Calculated properties

Task: estimate the PW91 result for tetragonal ReTcO₆ in P4/mmm, tetragonal.
Answer: density of states within about 0.2 eV of the Fermi level 0.253 states/eV per atom